Simulation summary

We ran CCSD(T)//ωB97X-D3(BJ) on the gas-phase ion-pair formation e⁻ + C2Cl4 → CCl2⁺ + CCl2⁻ + e⁻ (parent molecule: tetrachloroethylene) (remark: not checked against measurements) and found that its thermochemical threshold energy at 0 K is 12.52 eV.